First-principles data

Compound & Symmetry & Functional & Volume [Å^3/atom] \\
\hline
orthorhombic zirconium vanadium silicide Zr5V5Si6 & Amm2 & DFT (r2SCAN) & 15.9 \\
orthorhombic scandium sulfide Sc2S & Pnma & DFT (r2SCAN) & 18.8 \\